When one N2 molecule in phosphosilicate glass with one P to eight Si (modelled as Si32P4O74) (at one cell's bottleneck, in a ring of 9 Si, 1 P and 10 O atoms, centred 2.15 Å from the nearest atom of the undisturbed glass, closest contact N to O 2.56 Å) is calculated with transition-state theory on r²SCAN+rVV10 (remark: not checked against measurements; the glass is a bond-switching model; uncertain by an order of magnitude or more; a real film may be far more permeable), the log10 of the permeability in mol/(m s Pa) (that cell's, dilute gas, 25 °C) is -29.6, the log10 of the permeability in mol/(m s Pa) (that cell's, dilute gas, 200 °C) is -24.3, the log10 of the permeability in mol/(m s Pa) (that cell's, dilute gas, 400 °C) is -21.5 and the log10 of the permeability in mol/(m s Pa) (that cell's, dilute gas, 900 °C) is -18.6.

When one Ar atom in amorphous Si28B24N54C8H10 cell representing SiBCN with 8 at.% H is calculated with transition-state theory on rev-vdW-DF2 on r²SCAN+rVV10 geometries (remark: not checked against measurements; the glass is a bond-switching model; uncertain by an order of magnitude or more; a real film may be far more permeable), the log10 of the permeability in mol/(m s Pa) (dilute gas, 200 °C, median over 5 cells) is -31.9 and the log10 of the permeability in mol/(m s Pa) (dilute gas, 400 °C, median over 5 cells) is -26.6.

When one He atom in amorphous ZrSiO4 network (at one cell's bottleneck, in a ring of 2 Zr, 4 Si and 6 O atoms, centred 1.8 Å from the nearest atom of the undisturbed glass, closest contact He to O 2.10 Å) is calculated with transition-state theory on r²SCAN+rVV10 (remark: this method missed its lab check on average over such films; a learned potential made the glass; uncertain by an order of magnitude or more; a real film may be far more permeable), the log10 of the permeability in mol/(m s Pa) (that cell's, dilute gas, 25 °C) is -31.4, the log10 of the permeability in mol/(m s Pa) (that cell's, dilute gas, 200 °C) is -24.8, the log10 of the permeability in mol/(m s Pa) (that cell's, dilute gas, 400 °C) is -21.4 and the log10 of the permeability in mol/(m s Pa) (that cell's, dilute gas, 900 °C) is -18.0.

When one N2 molecule in amorphous Si2N2O network is calculated with transition-state theory on r²SCAN+rVV10 (remark: not checked against measurements; a learned potential made the glass; for the intact gas, which may also react with the glass; uncertain by an order of magnitude or more; a real film may be far more permeable), the log10 of the permeability in mol/(m s Pa) (dilute gas, 25 °C, median over 5 cells) is -90.7, the log10 of the permeability in mol/(m s Pa) (dilute gas, 200 °C, median over 5 cells) is -62.9, the log10 of the permeability in mol/(m s Pa) (dilute gas, 400 °C, median over 5 cells) is -48.7 and the log10 of the permeability in mol/(m s Pa) (dilute gas, 900 °C, median over 5 cells) is -34.3.

We ran transition-state theory on rev-vdW-DF2 on r²SCAN+rVV10 geometries on one NH3 molecule in amorphous SiO2 network (remark: not checked against measurements; a learned potential made the glass; uncertain by an order of magnitude or more; a real film may be far more permeable; in some cells a lower path may be missing) and found that its log10 of the permeability in mol/(m s Pa) (dilute gas, 200 °C, median over 5 cells) is -18.6, its log10 of the permeability in mol/(m s Pa) (dilute gas, 400 °C, median over 5 cells) is -17.6 and its log10 of the permeability in mol/(m s Pa) (dilute gas, 900 °C, median over 5 cells) is -16.6.

When one Ar atom in amorphous Si3N4 network (at one cell's bottleneck, centred 1.92 Å from the nearest atom of the undisturbed glass, closest contact Ar to N 2.36 Å) is calculated with transition-state theory on r²SCAN+rVV10 (remark: not checked against measurements; a learned potential made the glass; bonds of the glass change; the gas only turns or shifts at the saddle; counted from a lower form of the glass; a lower path may be missing; uncertain by an order of magnitude or more; a real film may be far more permeable), the log10 of the permeability in mol/(m s Pa) (that cell's, dilute gas, 25 °C) is -155.7, the log10 of the permeability in mol/(m s Pa) (that cell's, dilute gas, 200 °C) is -103.5, the log10 of the permeability in mol/(m s Pa) (that cell's, dilute gas, 400 °C) is -77.1 and the log10 of the permeability in mol/(m s Pa) (that cell's, dilute gas, 900 °C) is -50.4.

We ran transition-state theory on r²SCAN+rVV10 on one Ar atom in hybrid organosilica glass (SiCOH) with CH2 substituted for one in four bridging oxygens (simulation cell Si32C16O48H32) (at one cell's bottleneck, in a ring of 8 Si, 2 C and 6 O atoms, centred 1.72 Å from the nearest atom of the undisturbed glass, closest contact Ar to H 2.66 Å) (remark: not checked against measurements; the glass is a bond-switching model; may hold only below about 10^5 Pa; uncertain by an order of magnitude or more; a real film may be far more permeable) and found that its log10 of the permeability in mol/(m s Pa) (that cell's, dilute gas, 25 °C) is -24.5.

We ran transition-state theory on r²SCAN+rVV10 on one Xe atom in amorphous carbon-doped silicon oxide (SiCOH) with a methyl/Si molar ratio of two thirds (represented by Si27C18O45H54) (remark: not checked against measurements; the glass is a bond-switching model; uncertain by an order of magnitude or more; a real film may be far more permeable; in some cells the top is approximate, as no saddle converged, or one of the path's saddles is unconfirmed, so the barrier may be too low, or a lower path may be missing) and found that its log10 of the permeability in mol/(m s Pa) (dilute gas, 25 °C, median over 5 cells) is -21.3, its log10 of the permeability in mol/(m s Pa) (dilute gas, 200 °C, median over 5 cells) is -18.6 and its log10 of the permeability in mol/(m s Pa) (dilute gas, 400 °C, median over 5 cells) is -17.2.